First-principles data

When cesium peroxide (No. 71) is calculated with GGA-PBEsol, the electron effective mass m* is 0.55 m₀.
We ran r²SCAN+rVV10 on Ga$_{2}$Al$_{2}$As$_{3}$Sb (No. 5) and found that its electron effective mass m* is 0.13 m₀.
We ran GGA-PBEsol on Sr$_{3}$PbTe$_{4}$ (No. 47) and found that its electron effective mass m* is 0.16 m₀.
We ran N12 on potassium oxide (No. 136) and found that its electron effective mass m* is 0.40 m₀.
We ran GGA-PBEsol on Rb$_{2}$TlPO$_{4}$ (No. 44) and found that its electron effective mass m* is 1.08 m₀.
We ran LDA on LaZrSbO$_{6}$ (No. 149) and found that its electron effective mass m* is 0.56 m₀.
When Cs$_{3}$Br$_{2}$Cl (No. 63) is calculated with r²SCAN, the electron effective mass m* is 0.41 m₀.
We ran mBJ on rosiaite-type calcium metaantimonate (-1.5% biaxial strain in the (0001) plane) and found that its electron effective mass m* is 0.59 m₀.